Computed values

* WPt3Cu2 in P4/mmm: EAM (force field) (remark: doubtful: it relaxed to a cell whose proportions differ from the given one's by over 8%) shear modulus (Hill average) 50.96 GPa, Young's modulus (Hill average) 140.5 GPa, elastic constant C11 298.4 GPa, elastic constant C12 111.4 GPa, elastic constant C13 172.3 GPa, elastic constant C33 220.0 GPa
* Co$_{7}$Ag in Fm$\bar{3}$m: EAM (force field) shear modulus (Hill average) 53.43 GPa, Young's modulus (Hill average) 144.2 GPa, elastic constant C11 194.7 GPa, elastic constant C12 141.6 GPa, elastic constant C44 85.02 GPa, Poisson's ratio (Hill average) 0.349
* MoWCo$_{6}$ in Cmmm: PET-OMat-S (machine-learned potential) shear modulus (Hill average) 118.6 GPa, Young's modulus (Hill average) 301.9 GPa, highest zone-centre vibration of the computed cell 249.1 cm⁻¹, energy of mixing from MoCo3 and WCo3 in the I4/mmm structure 0.525 meV/atom, Poisson's ratio (Hill average) 0.273, longitudinal speed of sound in a polycrystal 5.804 km/s
* CsRbMg3SiAs4 in P2: PET-OMat-S (machine-learned potential) shear modulus (Hill average) 14.36 GPa, Young's modulus (Hill average) 34.86 GPa, highest zone-centre vibration of the computed cell 356.1 cm⁻¹, energy of mixing from Rb2Mg3SiAs4 and Cs2Mg3SiAs4 in the C222 structure 0.844 meV/atom, Poisson's ratio (Hill average) 0.213, longitudinal speed of sound in a polycrystal 3.317 km/s
* AuAlSe$_{2}$ in P4$_{2}$/m: PET-MAD-S 1.6 (machine-learned potential) shear modulus (Hill average) 6.71 GPa, Young's modulus (Hill average) 17.21 GPa, elastic constant C11 16.15 GPa, elastic constant C12 7.97 GPa, elastic constant C13 7.21 GPa, elastic constant C33 56.10 GPa
* BaTl2As2 in R-3m: PBEsol shear modulus (Hill average) 21.86 GPa, Young's modulus (Hill average) 55.42 GPa, elastic constant C11 74.72 GPa, elastic constant C12 18.37 GPa, elastic constant C13 26.41 GPa, elastic constant C33 65.73 GPa
* InGaB$_{2}$Sb$_{4}$ in Amm2: PET-MAD-S 1.6 (machine-learned potential) shear modulus (Hill average) 37.31 GPa, Young's modulus (Hill average) 93.92 GPa, Poisson's ratio (Hill average) 0.259, Vickers hardness (empirical estimate) 5.634 GPa, longitudinal speed of sound in a polycrystal 4.405 km/s, transverse speed of sound in a polycrystal 2.514 km/s
* BaWAs3 in C2/m: PET-OMAD-S (machine-learned potential) shear modulus (Hill average) 20.34 GPa, Young's modulus (Hill average) 52.78 GPa, Poisson's ratio (Hill average) 0.297, longitudinal speed of sound in a polycrystal 3.300 km/s, transverse speed of sound in a polycrystal 1.772 km/s, elastic Debye temperature 194.0 K
* Pb$_{2}$ZnO$_{2}$I$_{2}$ in C2/m: rVV10 shear modulus (Hill average) 17.70 GPa, Young's modulus (Hill average) 45.80 GPa, Poisson's ratio (Hill average) 0.294
* Cd$_{2}$Sn$_{2}$P$_{3}$Sb in C2: PET-OMat-S (machine-learned potential) shear modulus (Hill average) 25.15 GPa, Young's modulus (Hill average) 64.16 GPa, Poisson's ratio (Hill average) 0.276, longitudinal speed of sound in a polycrystal 4.057 km/s, transverse speed of sound in a polycrystal 2.258 km/s, elastic Debye temperature 245.1 K
* Ti2GeN in P63/mmc: PET-OMat-S (machine-learned potential) shear modulus (Hill average) 79.54 GPa, Young's modulus (Hill average) 204.5 GPa, elastic constant C11 246.0 GPa, elastic constant C12 98.83 GPa, elastic constant C13 130.7 GPa, elastic constant C33 217.7 GPa
* BaBi$_{2}$O$_{6}$ in P$\bar{3}$1m: PET-OMat-S (machine-learned potential) shear modulus (Hill average) 27.65 GPa, Young's modulus (Hill average) 72.69 GPa, elastic constant C11 139.3 GPa, elastic constant C12 72.99 GPa, elastic constant C13 37.13 GPa, elastic constant C33 69.84 GPa
* SrNiGe in P4/nmm: MACE-MPA-0 (machine-learned potential) shear modulus (Hill average) 23.10 GPa, Young's modulus (Hill average) 58.21 GPa, elastic constant C11 101.7 GPa, elastic constant C12 8.93 GPa, elastic constant C13 32.26 GPa, elastic constant C33 39.20 GPa
* K$_{2}$AcScSe$_{4}$ in P2/m: MACE-MPA-0 (machine-learned potential) shear modulus (Hill average) 19.86 GPa, Young's modulus (Hill average) 49.69 GPa, Poisson's ratio (Hill average) 0.251, longitudinal speed of sound in a polycrystal 3.666 km/s, transverse speed of sound in a polycrystal 2.114 km/s, elastic Debye temperature 222.2 K
* InGeTe in R-3m: rVV10 shear modulus (Hill average) 15.68 GPa, Young's modulus (Hill average) 39.75 GPa, elastic constant C11 59.88 GPa, elastic constant C12 17.77 GPa, elastic constant C13 14.54 GPa, elastic constant C33 45.95 GPa
* TiPdSi in Pnma: PET-OMAD-S (machine-learned potential) shear modulus (Hill average) 83.84 GPa, Young's modulus (Hill average) 215.3 GPa, Poisson's ratio (Hill average) 0.284, longitudinal speed of sound in a polycrystal 6.310 km/s, transverse speed of sound in a polycrystal 3.466 km/s, elastic Debye temperature 472.1 K
* NaAgHgSiSeTe$_{3}$ in P1: PET-OMat-S (machine-learned potential) shear modulus (Hill average) 6.16 GPa, Young's modulus (Hill average) 16.36 GPa, highest zone-centre vibration of the computed cell 408.2 cm⁻¹, Poisson's ratio (Hill average) 0.329, longitudinal speed of sound in a polycrystal 2.155 km/s, transverse speed of sound in a polycrystal 1.088 km/s
* RuTe2 in Pa-3: r2SCAN shear modulus (Hill average) 85.40 GPa, Young's modulus (Hill average) 207.2 GPa, elastic constant C11 265.6 GPa, elastic constant C12 47.95 GPa, elastic constant C44 72.55 GPa
* Lu4S in R-3m: MACE-MPA-0 (machine-learned potential) shear modulus (Hill average) 22.38 GPa, Young's modulus (Hill average) 59.32 GPa, elastic constant C11 100.7 GPa, elastic constant C12 32.44 GPa, elastic constant C13 32.63 GPa, elastic constant C33 112.8 GPa
* YPdGa$_{6}$ in P4/mmm: PBEsol shear modulus (Hill average) 13.49 GPa, Young's modulus (Hill average) 38.52 GPa, elastic constant C11 95.02 GPa, elastic constant C12 80.35 GPa, elastic constant C13 86.51 GPa, elastic constant C33 115.6 GPa
* SnBiTe$_{3}$ in R$\bar{3}$: PET-OMat-S+D3(BJ) (machine-learned potential) shear modulus (Hill average) 14.91 GPa, Young's modulus (Hill average) 36.96 GPa, elastic constant C11 61.35 GPa, elastic constant C12 16.70 GPa, elastic constant C13 11.12 GPa, elastic constant C33 28.56 GPa
* PbGe$_{2}$Si$_{5}$ in Pmm2: GFN1-xTB (tight binding) shear modulus (Hill average) 25.58 GPa, Young's modulus (Hill average) 68.20 GPa, Poisson's ratio (Hill average) 0.333, longitudinal speed of sound in a polycrystal 4.971 km/s, transverse speed of sound in a polycrystal 2.487 km/s, elastic Debye temperature 285.1 K
* Cd7S4Te2Se in Imm2: PET-MAD-S 1.6 (machine-learned potential) shear modulus (Hill average) 14.31 GPa, Young's modulus (Hill average) 39.22 GPa, highest zone-centre vibration of the computed cell 283.5 cm⁻¹, energy of mixing from Cd7S4Se3 and Cd7S4Te3 in the Imm2 structure 0.303 meV/atom, Poisson's ratio (Hill average) 0.370, longitudinal speed of sound in a polycrystal 3.645 km/s
* Mo2Ru2CN in Pm: PET-OMat-S (machine-learned potential) shear modulus (Hill average) 125.4 GPa, Young's modulus (Hill average) 327.8 GPa, Poisson's ratio (Hill average) 0.307, longitudinal speed of sound in a polycrystal 6.704 km/s, transverse speed of sound in a polycrystal 3.540 km/s, elastic Debye temperature 520.3 K
* RuRh2Pt in I-4m2: SevenNet-l3i5 (machine-learned potential) shear modulus (Hill average) 92.99 GPa, Young's modulus (Hill average) 251.6 GPa, elastic constant C11 360.3 GPa, elastic constant C12 245.2 GPa, elastic constant C13 247.3 GPa, elastic constant C33 364.7 GPa
* Mg$_{2}$Cd$_{2}$Se$_{3}$Te in Pm: PET-OMat-S (machine-learned potential) shear modulus (Hill average) 14.59 GPa, Young's modulus (Hill average) 39.14 GPa, Poisson's ratio (Hill average) 0.342, longitudinal speed of sound in a polycrystal 3.705 km/s, transverse speed of sound in a polycrystal 1.817 km/s, elastic Debye temperature 195.6 K
* ZnHg3SeTe3 in R3m: PET-OMat-S (machine-learned potential) shear modulus (Hill average) 14.91 GPa, Young's modulus (Hill average) 39.37 GPa, elastic constant C11 59.97 GPa, elastic constant C12 25.97 GPa, elastic constant C13 22.37 GPa, elastic constant C33 66.74 GPa
* LuCoSi in P4/nmm: SevenNet-0 (machine-learned potential) shear modulus (Hill average) 40.36 GPa, Young's modulus (Hill average) 105.3 GPa, elastic constant C11 157.8 GPa, elastic constant C12 66.75 GPa, elastic constant C13 64.45 GPa, elastic constant C33 113.1 GPa
* CsK$_{3}$S$_{2}$ in P$\bar{4}$m2: PET-MAD-S 1.6 (machine-learned potential) shear modulus (Hill average) 6.32 GPa, Young's modulus (Hill average) 17.02 GPa, elastic constant C11 28.39 GPa, elastic constant C12 16.07 GPa, elastic constant C13 11.28 GPa, elastic constant C33 32.96 GPa
* Sr$_{2}$Sb$_{5}$As in Cm: SevenNet-l3i5 (machine-learned potential) shear modulus (Hill average) 10.13 GPa, Young's modulus (Hill average) 27.41 GPa, highest zone-centre vibration of the computed cell 162.9 cm⁻¹, energy of mixing from SrSb3 and SrAs3 in the C2/m structure 14.30 meV/atom, Poisson's ratio (Hill average) 0.352, longitudinal speed of sound in a polycrystal 2.881 km/s
* Ca$_{3}$CdO$_{4}$ in Pmmm: PBEsol shear modulus (Hill average) 70.01 GPa, Young's modulus (Hill average) 176.2 GPa, Poisson's ratio (Hill average) 0.258, longitudinal speed of sound in a polycrystal 6.820 km/s, transverse speed of sound in a polycrystal 3.894 km/s
* Ba$_{2}$MgSi in Amm2: SevenNet-0 (machine-learned potential) shear modulus (Hill average) 10.94 GPa, Young's modulus (Hill average) 28.88 GPa, Poisson's ratio (Hill average) 0.321, longitudinal speed of sound in a polycrystal 3.388 km/s, transverse speed of sound in a polycrystal 1.741 km/s, elastic Debye temperature 173.2 K